Simulation summary

compound & space group & system & functional & remark & result \\
\hline
Cu2Ga2Te3Se & C2 & (110) surface, ending in Cu over Te and Cu, from the bulk band edges & r²SCAN+rVV10 & - & IP 4.7 eV \\
Na$_{2}$TiCl$_{4}$ (0 1 0) surface & Pbam, No. 55 & Cl-terminated, with Na beneath & r²SCAN+U & - & surface energy per unit area 0.3 J/m^2 \\
Li$_{2}$Sn(OH)$_{6}$ (0 1 1) surface & P2$_{1}$/c, No. 14 & terminated by a half layer of H, with Li beneath & DFT-r2SCAN & - & surface energy per unit area 0.4 J/m^2 \\
Ge(SO$_{3}$)$_{2}$ & P2$_{1}$/c, No. 14 & Li interstitial defect, growth conditions most conducive to defect formation & r²SCAN with HSE06 band edges & - & defect formation energy with E$_{F}$ halfway between the VBM and CBM 1.26 eV \\
KNaTeO3·3H2O & #159 & (10-10) face, half a layer of Te2O2 termination above H, from the bulk band edges & DFT-HSE06 & - & IP 6.6 eV \\
Cs$_{2}$NaMnF$_{6}$ (1 0 0) surface & C2/m, No. 12 & Cs-terminated, with F and Cs beneath, from the bulk band edges & r²SCAN+U & - & IP 4.7 eV \\
K2ZnSb(SH)S3 & P-1 & Sb vacancy & DFT-HSE06 & - & (2+/+) level relative to the valence band maximum 0.00 eV; (2+/+) level's depth below the conduction band minimum 3.69 eV; (+/-) level relative to the valence band maximum 2.13 eV; (+/-) level's depth below the conduction band minimum 1.56 eV; (-/3-) level relative to the valence band maximum 2.22 eV; (-/3-) level's depth below the conduction band minimum 1.47 eV \\
Na$_{2}$Te$_{2}$O$_{5}$ & C2/c, No. 15 & Na monovacancy, Wyckoff position 8f (0.17, 0.01, 0.71) & r²SCAN with HSE06 band edges & further charges may be stable & acceptor ionization energy (0/-) 0.84 eV; (0/-) level's depth below the conduction band minimum 3.25 eV \\
alpha-ZrSi & Pnma & (210) surface, ending in Si over Zr & DFT-r2SCAN & - & average surface stress (f$_{xx}$ + f$_{yy}$)/2 (positive in tension) 1.7 N/m \\
Mg$_{7}$Sn (1 0 1) surface & I4/mmm, No. 139 & Mg-terminated, with Sn beneath & DFT-r2SCAN & - & work function 3.7 eV \\
Hg$_{2}$(AsO$_{4}$)F & C2/c, No. 15 & H interstitial defect & DFT-HSE06 & - & (+/0) level relative to the valence band maximum 2.18 eV; donor ionization energy (+/0) 0.03 eV \\
MgAu$_{2}$F$_{8}$ & P2$_{1}$/c, No. 14 & F monovacancy, Wyckoff position 4e at (0.43, 0.7, 0.28) & DFT-HSE06 & - & (+/0) level relative to the valence band maximum 1.28 eV; donor ionization energy (+/0) 2.90 eV; acceptor ionization energy (0/-) 4.06 eV; (0/-) level's depth below the conduction band minimum 0.12 eV \\
SrGa$_{2}$Ge$_{2}$O$_{8}$ & P2$_{1}$/c, No. 14 & Ga-on-Ge antisite defect, Wyckoff position 4e at (0.06, 0.08, 0.74) & r²SCAN with HSE06 band edges & - & no. of unpaired electrons for defect charge +1 0.00; no. of unpaired electrons for defect charge 0 1; no. of unpaired electrons for defect charge -1 0.00 \\
Ca$_{5}$Pt$_{3}$ (1 1 0) surface & I4/mcm, No. 140 & terminated by a half layer of Ca$_{2}$Pt$_{2}$, with 2 Ca beneath & DFT-r2SCAN & - & average surface stress (f$_{xx}$ + f$_{yy}$)/2 (positive in tension) 1.0 N/m \\
Sc2FeZnC & P4/mmm & (001) surface, ending in Sc2C over FeZn & DFT-r2SCAN & - & work function 3.4 eV \\
BaZnGa$_{2}$Si (1 0 1) surface & Imm2, No. 44 & Zn-terminated, with Ga beneath and, on the other side, Ba-terminated, with Ga beneath & DFT-r2SCAN & - & mean surface energy γ 0.86 J/m^2; mean direction-averaged surface stress (tensile positive) 1.4 N/m \\
Sc$_{5}$Pd$_{4}$Si$_{6}$ (0 1 1) surface & Immm, No. 71 & Pd-terminated, with Si beneath & DFT-r2SCAN & - & work function 4.3 eV \\
BiInSe$_{3}$ & Pnma, No. 62 & - & r²SCAN+rVV10 & - & energy above the ground-state hull 0.0 meV/atom; energy of cohesion 3.22 eV per atom; density 6.81 g cm⁻³; ΔH$_{f}$ (incl. SOC) -0.510 eV per atom \\
Zr$_{8}$C$_{2}$N (1 0 0) surface & C2/m, No. 12 & Zr-terminated, with Zr$_{3}$C beneath & DFT-r2SCAN & - & outward relaxation of surface Zr atoms relative to the slab center -0.07 Å \\
SrLaPd$_{4}$In$_{2}$ (10$\bar{1}$1) surface & P$\bar{6}$m2, No. 187 & Sr-terminated, with Pd beneath and, on the other side, In-terminated, with La beneath & DFT-r2SCAN & - & mean surface energy γ 1.07 J/m^2; mean direction-averaged surface stress (tensile positive) 1.0 N/m \\
SiO$_{2}$ & - & migration of the B interstitial, α-quartz, q = +3 & RPA+ on r²SCAN's orbitals & this method missed its lab check & E$_{m}$ along [0 0 1] 0.72 eV \\
Ba$_{3}$SrF$_{8}$ (1 1 2) surface & I4/mmm, No. 139 & F-terminated, with 3 F beneath, from the bulk band edges & DFT-r2SCAN & - & electron affinity (EA) 0.6 eV \\
cubic perovskite SrSiO$_{3}$ & - & O monovacancy & r²SCAN with HSE06 band edges & further charges may be stable & no. of unpaired electrons for defect charge +2 0.00; no. of unpaired electrons for defect charge +1 1; no. of unpaired electrons for defect charge 0 0.00 \\
Cu2ZnSnS4 & I-4 & (110) surface, ending in S over CuZn, from the bulk band edges & DFT-r2SCAN & - & electron affinity (EA) 5.2 eV \\